transition-state theory on r2SCAN+rVV10 (no better than guessing on published processes) predicts that the initial uptake of tetrakis(ethylmethylamido)hafnium after the inhibitor acetic acid (100 Pa; a layer with a one-molecule gap in each cell wherever it stays) on bare Cu(111) as against amorphous SiO2 with 4.1 × 10¹⁴ OH/cm² (precursor partial pressure 10 Pa) (remark: this method missed its lab check on sticking probabilities; first steps on ideal surfaces, not a film's selectivity; one patch of a glass that a learned potential made; the slab has a lower form; this approach missed its lab check on selectivity; uptake on Cu(111) is rough; uptake on SiO2 is rough) has a log10 of the uptake selectivity for Cu(111) over SiO2 (ratio of rates) at 150 °C of -11.7 and a log10 of the uptake selectivity for Cu(111) over SiO2 (ratio of rates) at 250 °C of -8.8.